{"compound": "Sc2TiPt9", "space_group": "P4/mmm", "system": "neutral Pt vacancy (site 3 of 4), 24-atom cell", "method": "rev-vdW-DF2", "near-Fermi-level density of states (DOS, window half-width ≈ 0.4 eV) [states/eV per atom]": 0.533}
{"compound": "La3Rh2In3", "space_group": "P-1, no. 2", "system": "neutral indium vacancy (3-fold site), cell size N_atoms = 32", "method": "r2SCAN+SOC", "near-Fermi-level density of states (DOS, window half-width ≈ 0.4 eV) [states/eV per atom]": 0.527}
{"compound": "NiAs-type SnCu", "space_group": "P63/mmc", "system": "As substituting for Cu, 1 in 16", "method": "DFT-PBEsol", "near-Fermi-level density of states (DOS, window half-width ≈ 0.4 eV) [states/eV per atom]": 0.355}
{"compound": "WTiV2O8", "space_group": "Cmmm, no. 65", "method": "MS0", "near-Fermi-level density of states (DOS, window half-width ≈ 0.4 eV) [states/eV per atom]": 0.247, "spin polarization around the Fermi energy [%]": 72.89, "highest spin magnetic moment among all atomic sites [μB]": 1.686}